Computed values

When La<sub>2</sub>Nb<sub>2</sub>SiO<sub>9</sub> [C2/m] is calculated with r2SCAN, the average volume per atom is 13 A^3/atom. We ran PET-OMat-S (machine-learned potential) on Hf<sub>2</sub>Ir<sub>2</sub>Co<sub>2</sub>InSn [P-4m2] and found that its second-order elastic constant C<sub>44</sub> is 94.45 GPa, its Poisson's ratio (Voigt–Reuss–Hill average) is 0.308, its isotropic aggregate V<sub>P</sub> is 4.415 km s⁻¹, its shear sound speed (polycrystalline) is 2.324 km s⁻¹ and its Θ<sub>D</sub> (elastic) is 303.6 K. When HfVSnS<sub>6</sub> [P3m1] (NM calculation) is calculated with rev-vdW-DF2, the average volume per atom is 21 A^3/atom. We ran PBEsol on La<sub>2</sub>PdAs<sub>2</sub> [P6<sub>3</sub>/mmc] (under biaxial strain of +2% in the (0001) plane) and found that its average volume per atom is 25 A^3/atom. When SrSiVSbO8 [P3] is calculated with mBEEF (remark: doubtful), the orientationally averaged effective hole mass (harmonic average) is 3.186 m_e. When CeNiAl<sub>2</sub> [Cmcm] is calculated with PBEsol, the net spin moment is 0.1 Bohr magnetons per atom. When B3 beryllium monosulfide is calculated with WC, the average volume per atom is 14 A^3/atom. We ran r2SCAN on Sc<sub>2</sub>Zr<sub>3</sub>Co<sub>2</sub> [C2/m] and found that its enthalpy of formation is -0.2 eV per atom. We ran LDA on Ag<sub>3</sub>HfRh<sub>8</sub> [P3m1] and found that its calculated band-gap energy is 0.0 eV. When Na2ZnSiSe4 [I-42m] (on the lattice of Na2CdSiSe4) is calculated with WC, the calculated band-gap energy is 0.8 eV. When Li<sub>3</sub>MoO<sub>3</sub>F<sub>3</sub> [R3] is calculated with WC, the calculated E<sub>g</sub> (direct) is 4.261 eV. We ran rev-vdW-DF2 on HfMo<sub>2</sub>S<sub>8</sub> [P-3m1] (remark: doubtful: it relaxed to a cell whose proportions differ from the given one's by over 8%) and found that its orientationally averaged effective hole mass (harmonic average) is 0.669 m_e. When Nb<sub>2</sub>Co [I4/mcm] is calculated with HSE06, the average DOS within approximately ±0.2 eV of the Fermi level is 0.571 states/eV per atom. We ran PET-OMat-S (machine-learned potential) on IrNi<sub>3</sub>Cu<sub>3</sub>Al [R3m] and found that its enthalpy of formation is -0.1 eV per atom. When Cd<sub>5</sub>HgSe<sub>3</sub>Te<sub>3</sub> [P3m1] is calculated with Stillinger-Weber (force field), the average volume per atom is 31 A^3/atom. We ran r2SCAN on dimagnesium iron hexahydride [Fm-3m] and found that its E<sub>onset</sub> (α = 10 μm⁻¹) is 3.676 eV, its reflectivity at 589 nm is 15.93 %, its n at 589 nm is 2.329, its absorption index k at 589 nm is 0.000, its n at 193 nm is 2.634 and its absorption index k at 193 nm is 1.473.